Calculated properties

## HfOS in P213
SevenNet-0 (machine-learned potential) results
enthalpy of formation: -2.6 eV/atom

## HfPt2Se6 in C2/m, free-standing 2D crystal, number of layers: 1
PBE results
remark: doubtful: it includes the strain energy of another functional's geometry
enthalpy of formation: -0.7 eV/atom

## MnP-type nickel monosilicide
vdW-DF-cx results
remark: doubtful: it includes the strain energy of another functional's geometry
enthalpy of formation: -0.5 eV/atom
measured: formation enthalpy = -20.6 kcal/mol (298 K)

## W2S3Se in Cm
rev-vdW-DF2 results
enthalpy of formation: -0.9 eV/atom

## Co2NiCu2Al5 in P4mm
PBEsol results
enthalpy of formation: -0.5 eV/atom

## TaNbCN in Pmm2
rev-vdW-DF2 results
remark: doubtful: it includes the strain energy of another functional's geometry
enthalpy of formation: -0.9 eV/atom

## InGaTe2 in I222
r²SCAN results
remark: doubtful: it includes the strain energy of another functional's geometry
enthalpy of formation: -0.3 eV/atom

## silica in C222_1
PBEsol results
remark: doubtful: it includes the strain energy of another functional's geometry
enthalpy of formation: -2.9 eV/atom
measured: SiO2 (α): formation enthalpy = -910.86 kJ/mol (298 K)

## γ′-Cu3Al
r2SCAN+D4 results
remark: doubtful: it includes the strain energy of another functional's geometry
enthalpy of formation: -0.2 eV/atom
measured: Cu3Al (phase not stated): formation enthalpy = -16.8 kcal/mol, or -0.182 eV/atom (298 K)

## TaNb2C3 in Immm
PET-MAD-S 1.6 (machine-learned potential) results
enthalpy of formation: -0.7 eV/atom

## CuIrO3 in R-3c
SevenNet-0 (machine-learned potential) results
enthalpy of formation: -0.6 eV/atom

## Al6PAs5 in Pm
PET-MAD-S 1.6 (machine-learned potential) results
enthalpy of formation: -0.6 eV/atom